DFT results

[MACE-MPA-0 (machine-learned potential)] Rb2CdTiO4 (space group I-4): elastic constant C44 = 18.71 GPa, Poisson's ratio (Hill average) = 0.360, longitudinal speed of sound in a polycrystal = 3.773 km/s, transverse speed of sound in a polycrystal = 1.767 km/s, elastic Debye temperature = 219.6 K
[GGA-PBEsol] trigonal In3GaN3As (space group P3m1, #156): elastic constant C44 = 16.65 GPa, Poisson's ratio (Hill average) = 0.377, longitudinal speed of sound in a polycrystal = 4.679 km/s, transverse speed of sound in a polycrystal = 2.082 km/s, elastic Debye temperature = 272.3 K
[PET-OMAD-S (machine-learned potential)] rhombohedral ordered Sn0.5Si3Ge2.5C (space group R3m, #160): elastic constant C44 = 42.92 GPa, Poisson's ratio (Hill average) = 0.267, Vickers hardness (empirical estimate) = 7.469 GPa, longitudinal speed of sound in a polycrystal = 6.030 km/s, transverse speed of sound in a polycrystal = 3.399 km/s, elastic Debye temperature = 424.2 K
[PET-OMat-S (machine-learned potential)] tetragonal Cu2Pd5Sb (space group I4/mmm, #139): elastic constant C44 = 69.55 GPa, Poisson's ratio (Hill average) = 0.363, longitudinal speed of sound in a polycrystal = 4.418 km/s, transverse speed of sound in a polycrystal = 2.048 km/s, elastic Debye temperature = 278.1 K
[SevenNet-l3i5 (machine-learned potential)] tetragonal CdSr2O3 (space group I4/mmm, #139): elastic constant C44 = 49.39 GPa, Poisson's ratio (Hill average) = 0.254, longitudinal speed of sound in a polycrystal = 5.180 km/s, transverse speed of sound in a polycrystal = 2.977 km/s, elastic Debye temperature = 387.4 K
[PET-OMat-S (machine-learned potential)] AgNi3Cu2 (space group P-3m1): elastic constant C44 = 52.31 GPa, Poisson's ratio (Hill average) = 0.326, longitudinal speed of sound in a polycrystal = 5.037 km/s, transverse speed of sound in a polycrystal = 2.558 km/s, elastic Debye temperature = 371.1 K
[MACE-MPA-0 (machine-learned potential)] tetragonal Co3ZrHf2 (space group P4/mmm, #123): elastic constant C44 = 38.92 GPa, Poisson's ratio (Hill average) = 0.360, longitudinal speed of sound in a polycrystal = 4.196 km/s, transverse speed of sound in a polycrystal = 1.963 km/s, elastic Debye temperature = 262.1 K
[HSE12s] cubic CoIrMnGe (space group F-43m, #216): elastic constant C44 = 97.58 GPa, largest spin moment on one atom = 4.156 μB, Poisson's ratio (Hill average) = 0.308, longitudinal speed of sound in a polycrystal = 4.730 km/s, transverse speed of sound in a polycrystal = 2.491 km/s, elastic Debye temperature = 347.1 K
[MACE-MPA-0 (machine-learned potential)] rhombohedral Zn6CdTe7 (space group R3m, #160): elastic constant C44 = 15.81 GPa, Poisson's ratio (Hill average) = 0.314, longitudinal speed of sound in a polycrystal = 3.566 km/s, transverse speed of sound in a polycrystal = 1.856 km/s, elastic Debye temperature = 197.2 K
[PET-OMat-S (machine-learned potential)] tetragonal CoTaTi2 (space group I4/mmm, #139): elastic constant C44 = 65.19 GPa, Poisson's ratio (Hill average) = 0.355, longitudinal speed of sound in a polycrystal = 4.884 km/s, transverse speed of sound in a polycrystal = 2.315 km/s, elastic Debye temperature = 311.6 K
[PET-OMat-S+D3(BJ) (machine-learned potential)] CdI2-type SiS2 (space group P-3m1): elastic constant C44 = 10.05 GPa, Poisson's ratio (Hill average) = 0.258
[MACE-MPA-0 (machine-learned potential)] tetragonal TaV8 (space group I4/mmm, #139): elastic constant C44 = 14.19 GPa, Poisson's ratio (Hill average) = 0.421, longitudinal speed of sound in a polycrystal = 5.149 km/s, transverse speed of sound in a polycrystal = 1.900 km/s, elastic Debye temperature = 266.9 K
[SevenNet-0 (machine-learned potential)] rhombohedral ordered Ga0.2In0.6Al0.2N (space group R3m, #160), cell parameters taken from ScIn3AlN5: elastic constant C44 = 51.03 GPa, Poisson's ratio (Hill average) = 0.274, longitudinal speed of sound in a polycrystal = 5.765 km/s, transverse speed of sound in a polycrystal = 3.216 km/s, elastic Debye temperature = 435.1 K
[PET-OMat-S (machine-learned potential)] trigonal Mo2TaSi3C6 (space group P3m1, #156): elastic constant C44 = 52.39 GPa, Poisson's ratio (Hill average) = 0.329, longitudinal speed of sound in a polycrystal = 6.987 km/s, transverse speed of sound in a polycrystal = 3.529 km/s, elastic Debye temperature = 516.1 K
[rev-vdW-DF2] trigonal ZnSnTe2 (space group P3m1, #156): elastic constant C44 = 7.33 GPa, Poisson's ratio (Hill average) = 0.288
[r²SCAN] beta-TeO3: elastic constant C44 = 186.4 GPa, Poisson's ratio (Hill average) = 0.116, longitudinal speed of sound in a polycrystal = 6.523 km/s, transverse speed of sound in a polycrystal = 4.299 km/s, elastic Debye temperature = 621.1 K